Calculated properties

Within DFT (PBEsol), Au1 La1 Pb1 (P6_3mc, #186) is found to have a ρ of 11.43 g/cm3, an average nearest-neighbor distance ⟨dNN⟩ of 2.973 Å, a unit-cell parameter a of 4.843 Å, a cell length c of 7.771 Å and an average of the 3 shortest interatomic distances from the Pb site of 2.894 Å.
Bi1 Br1 Po1 (P3m1, #156) was studied in r2SCAN+rVV10, where its electron effective mass equals 0.13 mₑ.